Simulation summary

Task: estimate the HSE06 result for the mercury titanium vanadium iodide HgTiVI6 (P312, no. 149).
Answer: sizes of the largest moments within atomic spheres (V) 2.66 μB